{"formula": "Br in place of one Mo atom 1.2 Å below the Si-terminated hexagonal MoSi2(10-11) surface", "case": "Br relaxes off the site", "xc": "rev-vdW-DF2", "remark": "this method missed its lab check on pure metals; metastable, as the impurity lies lower away from the site", "substitution energy (Br taken from gaseous HBr minus ½ H2, Mo returned to solid Mo) [eV]": 1.13}
{"formula": "Ge_Ti defect at a depth of 1.0 Å in Si-terminated C49-TiSi₂(021)", "case": "a < c < b, Ge relaxes to an off-lattice position", "xc": "r²SCAN+rVV10 on rescaled rev-vdW-DF2 geometries", "remark": "the same calculation in rev-vdW-DF2 missed its lab check on pure metals; the real surface would probably be partly covered by its own adatoms; metastable, as the impurity lies lower away from the site", "substitution energy (Ge taken from solid Ge, Ti returned to solid Ti) [eV]": 2.93}
{"formula": "Ag_Mo defect 1.4 Å below the Mo(100) surface", "xc": "RPBE on rescaled rev-vdW-DF2 geometries", "remark": "the same calculation in rev-vdW-DF2 missed its lab check on pure metals; run without spin, though it may be magnetic", "substitution energy (Ag taken from solid Ag, Mo returned to solid Mo) [eV]": 1.51, "segregation energy (from the like site 4.6 Å deep, negative if this site is favored) [eV]": -0.61}
{"formula": "Zr-substituted Pt(111) (one host atom replaced in the top layer)", "xc": "RPBE on rescaled rev-vdW-DF2 geometries", "remark": "the same calculation in rev-vdW-DF2 missed its lab check on pure metals", "substitution energy (Zr taken from solid Zr, Pt returned to solid Pt) [eV]": -3.66, "segregation energy (from the like site 4.6 Å deep, negative if this site is favored) [eV]": 0.62}
{"formula": "Ru in place of one Si atom 3.3 Å below the Ni/Si-terminated NiSi(010) surface", "case": "axes b < a < c", "xc": "r²SCAN+rVV10 on rescaled rev-vdW-DF2 geometries", "remark": "the same calculation in rev-vdW-DF2 missed its lab check on pure metals", "substitution energy (Ru taken from solid Ru, Si returned to solid Si) [eV]": 1.69, "segregation energy (from the like site 5.0 Å deep, negative if this site is favored) [eV]": -1.17}
{"formula": "Sn on W's site in amorphous WSi2", "case": "mean over sites", "xc": "PBEsol on r²SCAN geometries", "remark": "not checked against measurements; a learned potential made the glass", "substitution energy (against bulk Sn and bulk W) [eV]": 2.51}
{"formula": "W in place of one Ru atom 4.4 Å below the Ru(10-11) surface", "xc": "BEEF-vdW on rescaled rev-vdW-DF2 geometries", "remark": "the same calculation in rev-vdW-DF2 missed its lab check on pure metals", "substitution energy (W taken from solid W, Ru returned to solid Ru) [eV]": -0.26}
{"formula": "W in place of one N atom 4.3 Å below the TiN(100) surface", "case": "W relaxes off the site", "xc": "rev-vdW-DF2", "remark": "this method missed its lab check on pure metals", "substitution energy (W taken from solid W, N returned to gaseous NH3 minus 3/2 H2) [eV]": 11.08}
{"formula": "Ga on Ru's site in amorphous Ru37Ta37N26", "case": "mean over sites", "xc": "RPBE on r²SCAN geometries", "remark": "not checked against measurements; a learned potential made the glass; only 2 sites gave a value", "substitution energy (against bulk Ga and bulk Ru) [eV]": -0.15}
{"formula": "Zn_Zr defect 4.3 Å beneath the Si-terminated (021) surface of ZrSi₂", "case": "c < a < b setting", "xc": "BEEF-vdW on rescaled rev-vdW-DF2 geometries", "remark": "the same calculation in rev-vdW-DF2 missed its lab check on pure metals; not fully relaxed", "substitution energy (Zn taken from solid Zn, Zr returned to solid Zr) [eV]": 4.39, "segregation energy (from the like site 4.6 Å deep, negative if this site is favored) [eV]": 0.31}